First-principles data

Q: What does PBEsol give for MnAl3 (P42/mnm)?
A: The compression modulus is 110 GPa.

Task: estimate the PET-OMat-S (machine-learned potential) result for GdLaO2 (R-3m).
Answer: volume per atom 16.1 Å3/atom

Task: estimate the rMS-RPBEl result for CuCN2 (Cmcm) (remark: doubtful).
Answer: average DOS within approximately ±0.4 eV of the Fermi level 0.307 states/eV per atom

Q: What does HISS give for the (100) surface of Sn4PSe3 (I4/mmm) (11.6 Å film)?
A: The work function Φ is 4.48 eV.

Q: What does GAM give for the CaRhSiN (100) surface (P4/nmm, #129) (7.7 Å slab)?
A: The work function Φ is 3.52 eV.

Task: estimate the rVV10 result for the neutral Hf vacancy (site 3 of 4) in Hf4SnS7Se3 (P3m1, #156) (45-atom simulation cell, with respect to the elemental phases).
Answer: energy of formation 7.05 eV

Task: estimate the PBEsol result for K incorporated on the Sr sublattice in intermetallic SrPd4In (F-43m, #216) (25% K-doped) (remark: doubtful).
Answer: average DOS within approximately ±0.4 eV of the Fermi level 0.469 states/eV per atom

Task: estimate the HSE06 result for NaSbSe2 (C2/m).
Answer: volume per atom 25.6 Å3/atom